Calculated properties

La2Ru3Ge in R-3m, 99Ru Mössbauer spectrum; r2SCAN; Ru Mössbauer isomer shift with respect to ruthenium metal -0.25 mm/s; quadrupole coupling eQV_zz at the Ru site -0.63 mm/s; electric field gradient (EFG) Vzz at ruthenium nuclei -8.13 ×10²¹ V/m²; Ru quadrupolar asymmetry parameter ηQ 0.76
cubic RuIrGaSi in F4̄3m, Mössbauer hyperfine parameters of 99Ru; r2SCAN; Ru Mössbauer isomer shift with respect to ruthenium metal -0.61 mm/s; quadrupole coupling eQV_zz at the Ru site 0.00 mm/s
rhombohedral Y₂Ru₃Ir in R3̄m, Mössbauer hyperfine parameters of 99Ru; r2SCAN; Ru Mössbauer isomer shift with respect to ruthenium metal 0.13 mm/s; quadrupole coupling eQV_zz at the Ru site -0.32 mm/s; electric field gradient (EFG) Vzz at ruthenium nuclei -4.08 ×10²¹ V/m²; Ru quadrupolar asymmetry parameter ηQ 0.28
Ti3Ru2Ag in P4/mmm, 99Ru Mössbauer spectrum; r2SCAN; Ru Mössbauer isomer shift with respect to ruthenium metal 0.09 mm/s; quadrupole coupling eQV_zz at the Ru site 0.06 mm/s; electric field gradient (EFG) Vzz at ruthenium nuclei 0.74 ×10²¹ V/m²; Ru quadrupolar asymmetry parameter ηQ 0.00